* WCl<sub>3</sub>Br [Immm], neutral chlorine-on-bromine antisite defect, 30-atom supercell, elemental reference states: rev-vdW-DF2 formation energy E<sub>f</sub> -0.3 eV
* Sc<sub>4</sub>Rh<sub>2</sub>CoPd [R-3m]: PET-OMat-S (machine-learned potential) modulus of rigidity (Hill average) 42.34 GPa, E<sub>VRH</sub> 113.7 GPa, C<sub>11</sub> 181.2 GPa, C<sub>12</sub> 93.88 GPa, C<sub>13</sub> 87.41 GPa, C<sub>33</sub> 188.2 GPa